When double perovskite BiBr6Cs2K is calculated with HSE, the mean electron mass is 0.51 m_e.
When pyrochlore bismuth pyrostannate (space group Fd-3m, no. 227) (under uniaxial strain of +2% in the [110] direction, other dimensions fixed) is calculated with PET-MAD-S 1.6+D3(BJ) (machine-learned potential), the energy relative to the unstrained cell is 4.352 meV/atom and the uniaxial stress, positive in tension is 5.023 GPa.
When O6Pd2Sr (space group P-31m, no. 162) is calculated with PET-OMat-S (machine-learned potential), the lowest optical phonon at the zone centre (negative if imaginary) is 110.6 cm⁻¹.
We ran HSE on NbPt12Sb2Zr (space group I4/mmm, no. 139) and found that its density of states within about 0.4 eV of the Fermi level is 0.442 states/eV per atom.
We ran PET-OMAD-S (machine-learned potential) on CuPdRh6 (space group C2, no. 5) and found that its transverse speed of sound in a polycrystal is 3.231 km/s and its elastic Debye temperature is 451.8 K.
When Ti3V3MoMn (space group R-3) is calculated with GGA-PBEsol, the lowest optical phonon at the zone centre (negative if imaginary) is 118.7 cm⁻¹.
When CuInSb (space group I4mm, no. 107) (constrained to the AgInSb lattice) is calculated with HSE03 (remark: doubtful), the mean Fermi velocity is 10.14 10⁵ m/s.
When Ga2InN5Y2 (space group I4mm, no. 107) (constrained to the Sc2InGa2N5 lattice) is calculated with r²SCAN, the mean distance to the nearest neighbour is 2.067 Å and the mean distance from the Y site to its 6 nearest neighbours is 2.276 Å.
We ran MACE-MPA-0 (machine-learned potential) on Nb6CoRh (space group P-4m2) and found that its bulk modulus is 196 GPa.
We ran PET-MAD-S 1.6 (machine-learned potential) on Mg2Hg3Te5 (space group I-4m2) and found that its elastic constant C44 is 16.96 GPa, its Poisson's ratio (Hill average) is 0.374, its longitudinal speed of sound in a polycrystal is 2.900 km/s, its transverse speed of sound in a polycrystal is 1.300 km/s and its elastic Debye temperature is 133.8 K.
When CaGa2S4 (space group I4/m) is calculated with TASK, the mean electron mass is 0.63 m_e.
When MnWN2 (space group P63/mmc) is calculated with WC, the net moment is 0.6 μB/atom.
We ran GGA-PBEsol on CdPb2SnS4 (space group C2/m) and found that its computed smallest direct gap is 0.506 eV.
We ran GGA-PBEsol on bismuth tetroxide (BiO2) (space group C2/c, no. 15) (ε_biax = +3% in the (100) plane, all other strains zero) and found that its hole mass (harmonic mean over directions) is 1.854 m_e and its mean in-plane stress, positive in tension is 5.878 GPa.
We ran r²SCAN+rVV10 on Hf2ReS3Se3 (space group Cm, no. 8) and found that its computed band gap is 0.0 eV.
When Al5PtTi4 (space group P4/m, no. 83) (uniaxially strained by +1.2% along [001]) is calculated with BLYP, the density of states within about 0.2 eV of the Fermi level is 0.606 states/eV per atom.